With r²SCAN, we obtain for KRhSe2(11-20) in R3m (t_film = 9.6 Å) a surface energy of 0.70 J/m². Calculations on Mn6Co5Ga(010) in Cmmm (t_film = 6.0 Å) with PET-OMat-S (machine-learned potential) yield a surface energy of 2.35 J/m². Calculations on AuAsTe(001) in P-1 (t_film = 12.1 Å) with MS-PBEl (remark: doubtful: it includes the strain energy of another functional's geometry) yield a surface energy of 0.14 J/m². With MACE-MPA-0 (machine-learned potential), we obtain for MgHf4Zn(101) in P4/mmm (t_film = 12.2 Å) a surface energy of 1.72 J/m². Calculations on the (100) surface of MoCr4 in I4/m (9.7 Å film) with r²SCAN yield a surface energy of 3.46 J/m². With r²SCAN, we obtain for the (001) surface of TiPt2Zn2 in C2/m (4.4 Å film) a surface energy of 1.46 J/m². With SevenNet-l3i5 (machine-learned potential), we obtain for Hf4Rh3Zn(100) in I4/mmm (t_film = 4.6 Å) a surface energy of 1.03 J/m². Calculations on K2Na2ThO4(001) in C2/m (t_film = 14.2 Å) with HSE06 yield a surface energy of 0.30 J/m². Calculations on PdTl2F6(10-10) in P-3m1 (t_film = 10.2 Å) with LDA yield a surface energy of 0.33 J/m². With HSE12s, we obtain for CaAg3Ga3(010) in P21/m (t_film = 4.4 Å) (remark: doubtful: it includes the strain energy of another functional's geometry) a surface energy of 0.74 J/m². With MACE-MPA-0 (machine-learned potential), we obtain for V5Cr4Zn(110) in P4/mmm (t_film = 8.2 Å) a surface energy of 2.46 J/m². With HSE06, we obtain for NiCu8(001) in I4/mmm (t_film = 7.1 Å) (remark: doubtful: it includes the strain energy of another functional's geometry) a surface energy of 1.50 J/m². Calculations on the (101) surface of Cs2TeCl4I2 in I4/mmm (12.5 Å film) with optPBE-vdW (remark: doubtful: it includes the strain energy of another functional's geometry) yield a surface energy of 0.15 J/m². Calculations on In2Te(001) in C2/m (t_film = 6.2 Å) with optPBE-vdW (remark: doubtful: it includes the strain energy of another functional's geometry) yield a surface energy of 0.21 J/m². With r2SCAN+D4, we obtain for the (100) surface of Cs2TeCl4Br2 in I4/mmm (7.5 Å film) a surface energy of 0.15 J/m². With vdW-DF2, we obtain for CoPdNi2(110) in P4/mmm (t_film = 9.1 Å) (remark: doubtful: it includes the strain energy of another functional's geometry) a surface energy of 1.37 J/m². Calculations on TaW3(010) in Immm (t_film = 6.7 Å) with HISS (remark: doubtful: it includes the strain energy of another functional's geometry) yield a surface energy of 3.97 J/m². With PBEsol+SOC, we obtain for UPt(001) in Cmcm (t_film = 4.0 Å) a surface energy of 1.73 J/m². Calculations on the (100) surface of Ti5ZnSb2 in I4/mcm (10.4 Å film) with r2SCAN+SOC (remark: doubtful: it includes the strain energy of another functional's geometry) yield a surface energy of 1.56 J/m². With LDA+U, we obtain for KFeMo2O8(10-10) in P-3m1 (t_film = 4.9 Å) (remark: doubtful: it includes the strain energy of another functional's geometry) a surface energy of 2.15 J/m². With PET-OMat-S+D3(BJ) (machine-learned potential), we obtain for Rb3RhH6(110) in Fm-3m (t_film = 6.1 Å) a surface energy of 0.38 J/m². Calculations on CaPdNiAl5(010) in Imm2 (t_film = 10.9 Å) with r²SCAN yield a surface energy of 1.42 J/m². Calculations on TlMnVCl6(11-20) in P312 (t_film = 6.3 Å) with SevenNet-0 (machine-learned potential) yield a surface energy of 0.10 J/m². With PBEsol, we obtain for the (100) surface of Pd2TeSe2S in P21 (12.2 Å film) a surface energy of 0.53 J/m².